crystal, symmetry, system, method, remark, result
β-WB, Cmcm, "V substituting for W, 1 in 14", r²SCAN+SOC, -, density of states within about 0.4 eV of the Fermi level 0.365 states/eV per atom
AsSb2Y3, "Fmmm, No. 69", -, AM05, -, density of states within about 0.4 eV of the Fermi level 0.136 states/eV per atom
CaAu, Cmcm, -, DFT (LDA), -, density of states within about 0.4 eV of the Fermi level 0.519 states/eV per atom
HfTiN, P3m1, "C substituting for N, 1 in 9", DFT-HSE06, -, density of states within about 0.4 eV of the Fermi level 0.524 states/eV per atom
BaGaPt, "P2_13, No. 198", -, DFT-HSE06, -, density of states within about 0.4 eV of the Fermi level 0.515 states/eV per atom
ScCrO4, Cmcm, -, r²SCAN+rVV10, -, density of states within about 0.4 eV of the Fermi level 0.354 states/eV per atom; spin polarisation near the Fermi level 99.98 %; largest spin moment on one atom 0.850 μB
Nb3PdTi4, "Pmmm, No. 47", "neutral palladium-on-niobium antisite defect (site 1 of 2), calculated in a cell of 32 atoms", DFT-r2SCAN, -, density of states within about 0.4 eV of the Fermi level 1.308 states/eV per atom
AuLa2, "Pnma, No. 62", -, r²SCAN+SOC, -, density of states within about 0.4 eV of the Fermi level 0.883 states/eV per atom
Pt5SbSr, "P-1, No. 2", "neutral antimony vacancy, calculated in a cell of 42 atoms", DFT-r2SCAN, -, density of states within about 0.4 eV of the Fermi level 0.639 states/eV per atom
Y5C, R-3m, "neutral C vacancy, 24-atom cell", r²SCAN+D3(BJ)+SOC, -, density of states within about 0.4 eV of the Fermi level 1.288 states/eV per atom
BiIr2O6, "P-31m, No. 162", -, HISS, not the ground state; doubtful: this method may have relaxed the cell to another structure than the given one, density of states within about 0.4 eV of the Fermi level 0.128 states/eV per atom; spin polarisation near the Fermi level -51.16 %
B2 RuV, -, "iridium at the vanadium position, substitution level 1/16", DFT-PBEsol, -, density of states within about 0.4 eV of the Fermi level 1.207 states/eV per atom
Hf2N4TiZr, "P3m1, No. 156", "oxygen at the nitrogen position (next to 6 Hf), substitution level 1/16", DFT-HSE06, -, density of states within about 0.4 eV of the Fermi level 0.224 states/eV per atom
Ti3AlB4, Pmmm, "Cd substituting for Al, 1 in 4", DFT-PBEsol, -, density of states within about 0.4 eV of the Fermi level 0.376 states/eV per atom
Sc6Ru5Sn, C2/m, "La substituting for Sc (9-fold site), 1 in 12", DFT-r2SCAN, -, density of states within about 0.4 eV of the Fermi level 0.422 states/eV per atom
AlCu2Ti, "P2/m, No. 10", "neutral aluminum-on-titanium antisite defect, calculated in a cell of 36 atoms", DFT-HSE06, -, density of states within about 0.4 eV of the Fermi level 0.512 states/eV per atom